Simulation summary

| crystal | symmetry | theory | result |
|---|---|---|---|
| Gd3Co3Ga | Cmcm | r²SCAN | average net Bader charge per Gd atom 1.26 e; average net Bader charge per Co atom -1.03 e; average net Bader charge per Ga atom -0.71 e |
| BaSr2Ag2 | P4/mbm | r²SCAN | average net Bader charge per Ba atom 0.51 e; average net Bader charge per Sr atom 1.19 e; average net Bader charge per Ag atom -1.44 e |
| CrAu6Zn2 | P-1 | r²SCAN | average net Bader charge per Cr atom 0.97 e; average net Bader charge per Au atom -0.37 e; average net Bader charge per Zn atom 0.64 e |
| BaIrAl3 | Pm-3m | r²SCAN | average net Bader charge per Ba atom 0.88 e; average net Bader charge per Ir atom -4.91 e; average net Bader charge per Al atom 1.34 e |
| ZrFe5Ga7 | Imm2 | r²SCAN | average net Bader charge per Zr atom 1.50 e; average net Bader charge per Fe atom -0.08 e; average net Bader charge per Ga atom -0.16 e |
| CaZrRh2 | P4/mmm | r²SCAN | average net Bader charge per Ca atom 1.29 e; average net Bader charge per Zr atom 1.65 e; average net Bader charge per Rh atom -1.47 e |
| Li4BeN2 | R-3m | r²SCAN | average net Bader charge per Li atom 0.86 e; average net Bader charge per Be atom 1.62 e; average net Bader charge per N atom -2.53 e |
| Sc2PtAu6 | C2/m | r²SCAN | average net Bader charge per Sc atom 1.71 e; average net Bader charge per Pt atom -0.74 e; average net Bader charge per Au atom -0.45 e |
| K2AlP2S7 | C2/m | r²SCAN+rVV10 | average net Bader charge per K atom 0.85 e; average net Bader charge per Al atom 2.36 e; average net Bader charge per P atom 1.52 e; average net Bader charge per S atom -1.01 e |
| Tl3Cd2UTe6 | C2/m | r²SCAN+rVV10 | average net Bader charge per Tl atom 0.46 e; average net Bader charge per Cd atom 0.70 e; average net Bader charge per U atom 1.75 e; average net Bader charge per Te atom -0.76 e |
| Tl2PbZrS4 | C2/c | r²SCAN+rVV10 | average net Bader charge per Tl atom 0.61 e; average net Bader charge per Pb atom 1.08 e; average net Bader charge per Zr atom 2.18 e; average net Bader charge per S atom -1.12 e |
| TiCo6Al | P4/mmm | r²SCAN | average net Bader charge per Ti atom 1.36 e; average net Bader charge per Co atom -0.55 e; average net Bader charge per Al atom 1.93 e |